Calculated properties

ZrGa7 (space group Fm-3m) | PET-MAD-S 1.6 (machine-learned potential) | V/N 17.4 Å³/atom
Sn₂CdMgP₂As₂ (space group P1, triclinic), +3% uniaxial strain along [100], other dimensions held | HSE06 | computed lowest direct bandgap 1.023 eV | strain energy 6.190 meV/atom | σ (uniaxial, tension positive) 2.464 GPa
BiNa₂Cs (space group Pmmn, orthorhombic) | r2SCAN | minimum optical phonon frequency ω_min at the Γ point (imaginary modes negative) 36.20 cm-1
NbHfZrN₃ (space group P3m1, trigonal), -1.5% biaxial strain in the (0001) plane | r2SCAN | length of lattice vector a 3.146 Å | c-axis lattice parameter 7.889 Å | ρ 9.937 g/cm³ | ⟨dNN⟩ 2.221 Å | minimum first-shell distance around Nb 2.218 Å | maximum first-shell Nb–neighbour separation r_max 2.255 Å
BiInSbTe (space group P1̄, triclinic) | LDA (VWN) | computed energy band gap 0.00 eV
Zn₂Ni₂Ge (space group P3̄m1, trigonal) | r2SCAN | basal-plane resistivity due to electron-phonon scattering at room temperature 8.044 μΩ cm | c-axis resistivity due to electron-phonon scattering at room temperature 13.80 μΩ cm | total EPC strength λ 0.311 | mean free path of electrons at room temperature 10.31 nm
Ir5Ni (space group P4/mmm), +1% biaxial strain in the (110) plane | HSE06 | near-Fermi-level density of states (DOS, window half-width ≈ 0.2 eV) 0.678 states/eV per atom | strain energy 5.424 meV/atom | mean in-plane stress σ∥ (positive = tensile) 6.216 GPa
Rh₂Mn₂YLaP₄ (space group C222, orthorhombic) | rev-vdW-DF2 (remark: doubtful: it includes the strain energy of another functional's geometry) | formation energy from the elements -1.02 eV atom⁻¹
Sc2TiB6 (space group P6/mmm) | OFR2 | V/N 9.5 Å³/atom
GaInBP₃ (space group P3m1, trigonal) | SCAN | computed lowest direct bandgap 0.483 eV
AlGa₃SbP₃ (space group Pm, monoclinic) | HSE06 | V/N 22.3 Å³/atom
H₂I₃ (space group Fdd2, orthorhombic) | rVV10 | near-Fermi-level density of states (DOS, window half-width ≈ 0.2 eV) 0.546 states/eV per atom
KTlInTaSe4 (space group I222) | N12 | incompressibility 18 GPa
YScAl2N4 (space group P4/mmm) | r2SCAN | V/N 11.1 Å³/atom
PbCl₄ (space group C2/c, monoclinic), at 4.5 GPa | r2SCAN+D3(BJ) | minimum optical phonon frequency ω_min at the Γ point (imaginary modes negative) 40.96 cm-1
8H-SiC, -3% uniaxial strain along [1-100] | r2SCAN | mean strain normal to the load axis 0.452 %
B2ClBr5 (space group Pm), at 4 GPa | rVV10 | V/N 23.4 Å³/atom
ZnMg₃STe₃ (space group R3m, rhombohedral), on the lattice of Cd3ZnSTe3 | B1WC | computed energy band gap 2.14 eV
In3Al4P4As3 (space group R3m) | HSE06 (remark: without LO-TO splitting) | maximum zone-center phonon frequency (no LO-TO splitting) 458 cm-1
Pb2AlTaO6 (space group Fm-3m) | PBEsol | incompressibility 189 GPa
TaFeTe₃ (space group P2₁/m, monoclinic) | HSE06+D3(BJ) | computed energy band gap 0.00 eV
ordered Ga₀.₅Al₀.₅As (space group Pmm2, orthorhombic) | HSE06 | computed energy band gap 2.01 eV
AlCoRhZr (space group F4̄3m, cubic) | vdW-DF2 (remark: not the ground state) | net spin moment 0.25 μ_B/atom
CaYCd2 (space group Fm-3m) | HSE06 | computed energy band gap 0.00 eV